DFT results

Calculations on single-layer α-In₂Se₃ (at -1% biaxial strain, uniform polarization reversal at fixed lattice, starting with the fourfold metal below and sixfold above, s is the path length over all atoms) with r2SCAN+rVV10 (remark: not checked against measurements) yield an energy relative to the start at s = 1.9 Å of 8.3 meV per 5-atom cell, an energy relative to the start at s = 2.21 Å of -8.2 meV per 5-atom cell and an energy relative to the start at s = 2.53 Å of -13.8 meV per 5-atom cell.